Calculated properties

DFT-PBEsol run on CaFe2OS2 [Pmmn, #59] finished: V/N = 16.5 Å3/atom
DFT-HSE06 run on Na3As-type Na3P finished: calculated energy gap = 1.04 eV
HSE06@PBE run on MgI2, sheet finished: calculated energy gap = 4.61 eV
PW91 run on La2TiRuO6 [P4/mmm] finished: calculated energy gap = 0.00 eV
DFT-PBEsol run on GaInSe2, isolated sheet, +2% uniaxial strain along a shortest lattice vector finished: lowest Γ-point phonon frequency excluding acoustic modes (imaginary reported as negative) = 43.87 cm⁻¹
DFT-HSE06 run on WNb2VO8 [Pm] finished: maximum local spin moment = 1.470 μB
HSE03 run on InSSbTe2, isolated sheet (remark: doubtful) finished: E_vac − E_VBM = 5.90 eV
DFT-PBE run on Ag2Pb [P6/mmm, #191] (remark: doubtful) finished: D(E) averaged from about 0.2 eV below to about 0.2 eV above EF = 0.336 states/eV per atom, avg. Fermi velocity vF = 8.389 10⁵ m/s
DFT-PBE run on tetragonal O3SnSr [I4/mcm, #140] (remark: without LO-TO splitting) finished: highest optical phonon frequency at Γ = 708 cm⁻¹
HSE06@PBE run on KBr [Pm-3m], at 2 GPa finished: calculated minimum direct energy gap = 5.933 eV [measured: KBr (Fm-3m) at ambient pressure: band gap = 7.3 eV (300 K)]
MACE-MPA-0+D3(BJ) (machine-learned potential) run on BeHg4Te5 [Imm2, #44] finished: formation energy per atom = -0.10 eV per atom
DFT-PBEsol run on Al5InN6 [P2/m] finished: direction-averaged hole mass mh (harmonic mean) = 0.874 m₀
rev-vdW-DF2 run on Br2MoP2W [P-6m2, #187], at 0.5 GPa finished: V/N = 18.5 Å3/atom
PBE+D3(BJ) run on La5Sn3 [P63/mcm, #193] finished: V/N = 33.8 Å3/atom
DFT-PBEsol run on SSeV, isolated sheet finished: net magnetization = 0.29 Bohr magnetons per atom
r2SCAN+rVV10 run on Ga3InSSe3 [P3m1, #156], +4.5% uniaxial strain along [1-100] finished: calculated minimum direct energy gap = 0.718 eV